The band of the rock of CH3 bonded to N (mixed with the rock of CH3 bonded to C; rock of CH2 bonded to C and N; the higher in wavenumber of 2 such; 3 modes per cell) at the reacting site after the step Hf(NEtMe)4 → Hf(NEtMe)3* + NEtMe* on bare Si(100), with buckled dimers (p(2×2)) (1.2 nm² cell) was studied in r²SCAN+rVV10 (remark: the product may have lower forms), where its minimum harmonic wavenumber among the band's modes equals 1204 cm-1, its harmonic wave number of the uppermost mode in the band equals 1237 cm-1, its harmonic wavenumber for polarization perpendicular to the surface equals 1234 cm-1 and its harmonic wavenumber for an electric field parallel to the surface equals 1220 cm-1.